First-principles data

crystal & case & method & remark & W 4f7/2 binding energy (referenced to the Fermi level, calibrated to one measured line) [eV] & W 4f7/2 binding energy shift relative to the substrate peak [eV] & W 4f7/2 initial-state shift vs. the substrate line [eV] & final-state contribution to the W 4f7/2 core-level shift relative to the substrate peak [eV] \\
\hline
bare W(110) & surface W atom (bonded to 10 W, and to O and C of the adsorbate; level with the adsorbate-free surface's top heavy atom; one of 3 alike) beside the adsorbed product of the step W(CO)6 → W(CO)5* + CO*, coverage 0.88 per nm² & r2SCAN ΔSCF on r2SCAN+rVV10 geometries & its lab check passed, but had no case like this; the product may have lower forms & 31.44 & 0.05 & 0.15 & -0.10 \\